Computed values

At the r²SCAN level, Hf2Zr2C3N [#160] shows a density of states within about 0.4 eV of the Fermi energy of 0.145 states/eV per atom.